Calculated properties

r2SCAN+rVV10 gives RaCu2TiS4 [P2221] a heat of formation of -1.34 eV/atom.

r2SCAN+rVV10 gives InGa2As3 [Cmc21, #36] a heat of formation of -0.40 eV/atom.

r²SCAN predicts that CsKCuPO4 [P21/c, #14] has a heat of formation of -2.03 eV/atom.

r²SCAN gives MgCdPtO4 [Imma, #74] a heat of formation of -1.54 eV/atom.

r²SCAN predicts that GdBO3 [C2/c, #15] has a heat of formation of -3.31 eV/atom.

r2SCAN+U predicts that CdNiIn6V8O32 [P2/m, #10] has a heat of formation of -2.08 eV/atom.

r²SCAN predicts that BiP9 [P21/m] has a heat of formation of 0.00 eV/atom.

LDA gives Mg6ScHf5N12 [P2/m, #10] a heat of formation of -1.70 eV/atom.

r²SCAN predicts that Nb5Se2S2 [P42/n, #86] has a heat of formation of -0.91 eV/atom.

r²SCAN gives NiAl [P213, #198] (no spin) a heat of formation of -0.64 eV/atom. Experiment gives NiAl (Pm-3m) a formation enthalpy of -118 kJ/mol.

HSE predicts that BaMg2CdAl2Ge2O10F2 [C2] has a heat of formation of -2.64 eV/atom.

r²SCAN gives Li2Ba4OF8 [P4/mmm, #123] a heat of formation of -3.67 eV/atom.

r2SCAN+rVV10 predicts that Ir2Te3Se3 [R-3, #148] has a heat of formation of -0.05 eV/atom.

HSE06+D3 gives CsGaAl2As2Te2 [I-4m2, #119] a heat of formation of -0.68 eV/atom.

r2SCAN+rVV10 predicts that Mg4CdS5 [C2/m, #12] has a heat of formation of -1.50 eV/atom.

r2SCAN+rVV10 predicts that rock-salt LaTe [Fm-3m] has a heat of formation of -1.84 eV/atom. Experiment gives it a formation enthalpy of -279.2 kJ/mol (298 K, Knudsen effusion mass spectrometry).